{"compound": "orthorhombic ruthenium diboride(100) surface", "space_group": "#59", "system": "t_film = 10.0 Å", "method": "LDA", "remark": "doubtful: it includes the strain energy of another functional's geometry", "surface energy σ [J m-2]": 3.04}
{"compound": "rhombohedral Ge1 Sb2 Se2 Te2", "space_group": "#160", "system": "2D sheet, 2-layer slab", "method": "LDA", "remark": "doubtful", "electron work function [eV]": 4.75}